clean Si(001)-2×1, reaction Si2H6(g) → SiH3* + SiH3* (dissociative adsorption; the two halves go to the two atoms of one dimer) at whichever two nearby dimer atoms give the lowest path (bare Si and bare Si), 2.36 nm² cell; transition-state theory on r²SCAN+rVV10 (remark: this method missed its lab check on barriers; a lower path may exist); log10 of the rate of crossing the barrier in s⁻¹ (from the gas at 1 Torr, per free site, 400 °C): 1.4; log10 of the rate of crossing the barrier in s⁻¹ (from the gas at 1 Torr, per free site, 600 °C): 1.6; log10 of the rate of crossing the barrier in s⁻¹ (from the gas at 1 Torr, per free site, 800 °C): 1.8; log10 of the rate of crossing the barrier in s⁻¹ (from the gas at 1 Torr, per free site, 1000 °C): 1.9; log10 of the rate constant of crossing the barrier in s⁻¹ (from the adsorbed state, 400 °C): 7.7; log10 of the rate constant of crossing the barrier in s⁻¹ (from the adsorbed state, 600 °C): 8.8
δ-Ni2Si(100) slab in which one Si atom 3.1 Å below the Ni-terminated surface is replaced by Ru, lattice constants ordered b < a < c; BEEF-vdW on rescaled rev-vdW-DF2 geometries (remark: the same calculation in rev-vdW-DF2 missed its lab check on pure metals; a whole plane shifted sideways, so it may depend on the slab's size; reference state: metastable, as a structure with a displaced host atom lies lower); segregation energy (from the like site 3.5 Å deep, negative if this site is favored): -0.20 eV
reaction NH2* + O* → NH* + OH* on Al-terminated Al3Ta(110); r²SCAN+rVV10//rev-vdW-DF2 (remark: not checked against measurements); reaction energy (each species adsorbed separately): 0.40 eV
a-InGaZnO4, Zn atom (with a share of the trapped electrons; neighbours O at 1.96, 1.98 and 2.18 Å; nearest metal In at 2.78 Å; 4.15 Å from the defect) at interstitial H (charge -1; as a hydroxyl; nearest metals Zn at 2.4 Å, Ga at 2.5 Å, Ga at 2.7 Å, Zn at 2.9 Å and Zn at 2.9 Å); HSE06 ΔSCF on r²SCAN geometries (remark: not checked against measurements; a learned potential made the glass; it may ionize in a larger cell; metals trap two of the electrons, and in HSE06 such forms are almost never as stable as charge +1; without the cell's charged background, about 0.2 eV higher per unit of positive charge); core-level Zn 2p binding-energy shift (relative to its element's mean in the defect-free film): -0.54 eV
amorphous SiO2 with 4.1 OH per nm², band of the C-H stretch of CH3 bonded to N (one mode per cell) at the reacting site after the step O-H* + SiMe3(NMe2) → O-SiMe2(NMe2)* + CH4, 1.5 nm² cell; r²SCAN+rVV10 (remark: such values missed their lab check in r2SCAN+rVV10; one small patch, and a learned potential made the glass; noisy force constants; the product may have lower forms); harmonic wavenumber: 3062 cm-1; anharmonic wavenumber (Morse estimate): 2929 cm-1; harmonic wavenumber with D in place of H: 2265 cm-1
gas-phase dissociative electron attachment e⁻ + GeMe(NH2)2 → GeMe(NH2) + NH2⁻; B2GP-PLYP-D3(BJ)//ωB97X-D3(BJ) (remark: not checked against measurements); thermochemical threshold energy at 0 K: 1.24 eV
amorphous Si3N4 with 4.3 NH2 and 4.3 NH per nm², (1,3-cyclohexadiene)(p-cymene)ruthenium adsorbed on a full inhibitor layer of acetylacetone (enol) (bound by Hacac + NH2* → C5H7O2* + NH3; 3.4 per nm²), 1.16 nm² cell; rev-vdW-DF2//r²SCAN+rVV10 (remark: not checked against measurements; one patch of a glass that a learned potential made; the slab has a lower form); molecular adsorption energy (negative if bound): -0.76 eV
monolayer MoS2 with an adsorbed Nb_5 cluster, lowest-lying isomer found, unreacted with the support; r²SCAN+rVV10 (remark: this method missed its lab check; rests on an intact structure that is metastable against reacting with the surface); binding energy per atom against isolated adatoms (positive if bound): 1.82 eV; energy to detach one atom as an isolated adatom: 2.34 eV; energy per atom relative to the bulk metal: 2.30 eV; binding energy per atom against free atoms (positive if bound): 4.46 eV; energy to split into adsorbed clusters of 3 and 2 atoms: 2.79 eV
otherwise bare Si(001)-2×1 surface with a full top layer of Ge atoms, reaction C (second layer) + Ge (top layer) → C (top layer) + Ge (second layer) (direct exchange between the top two layers; the two bonded atoms swap places directly, with no adatom or vacancy to help), 2.36 nm² surface cell; r²SCAN+rVV10 (remark: not checked against measurements); activation barrier: 2.48 eV; reverse barrier: 2.36 eV
bare C54-TiSi2(001), Ru atom (in O4Ru; bonded to 4 O, and to Si and 2 Ti of the surface) of reacted RuO4 (split into O3Ru (on Si and Ti) and O (on Si and Ti)), coverage 0.64 per nm²; r²SCAN ΔSCF on r²SCAN+rVV10 geometries (remark: its lab check passed, but had no case like this; the thin slab distorts; the surface is metastable, as it has a lower form; its calibration, in a metal, may not carry over; other products may be lower; less sure for a transition metal in a compound); core-level Ru 3d5/2 binding energy (from the Fermi level, calibrated to one measured line): 279.71 eV
elementary step CF3C(O)CC(O)CF2O* + * → CF3C(O)CC(O)CFO* + F* on Cu(111); harmonic transition-state theory on rev-vdW-DF2 (remark: this method missed its lab check on barriers); log10 of the forward rate constant in s⁻¹ (200 °C): 10.3; log10 of the forward rate constant in s⁻¹ (300 °C): 10.7; log10 of the forward rate constant in s⁻¹ (400 °C): 11.0; log10 of the backward rate constant in s⁻¹ (300 °C, per site at unit coverages): 5.6
the reaction Ru(dmpd)2* + H* → Ru(dmpd)* + Hdmpd* on Ru(10-11), Hdmpd: 2,4-dimethyl-1,3-pentadiene, dmpd: 2,4-dimethylpentadienyl; harmonic transition-state theory on r²SCAN+rVV10//rev-vdW-DF2 (remark: the same calculation in rev-vdW-DF2 missed its lab check on barriers; the path may rise further; only an estimate, as no saddle converged); log10 of the forward rate constant in s⁻¹ (200 °C, per site at unit coverages): -3.2; log10 of the forward rate constant in s⁻¹ (300 °C, per site at unit coverages): -0.5; log10 of the forward rate constant in s⁻¹ (400 °C, per site at unit coverages): 1.5; log10 of the backward rate constant in s⁻¹ (300 °C, per site at unit coverages): -35.5